Computed values

compound; symmetry; functional; formation energy per atom [eV atom⁻¹]; measured
MgAl₂O₄ (magnesium aluminum oxide); R3m, No. 160; DFT (r2SCAN); -3.23; MgAl2O4 (spinel, Fd-3m): formation enthalpy = -2288 kJ/mol (298 K)
β-tellurium(VI) oxide; -; DFT (r2SCAN); -0.93; formation enthalpy = -352 kJ/mol
Pd₂Ba₃; P6₃/mmc, No. 194; DFT (PBEsol); -0.42; -
SbB₃O₆; R3, No. 146; hybrid DFT (HSE06); -2.19; -
PdCs₂S; Cmcm, No. 63; DFT (r2SCAN); -0.85; -
AlAuPt₂; P4/nmm, No. 129; DFT (r2SCAN); -0.66; -
Th₂LaKTe₄; R3̄m, No. 166; DFT (r2SCAN); -1.46; -
Zn₈Hg₇EuSe₈S₈; R3m, No. 160; r²SCAN+rVV10; -0.63; -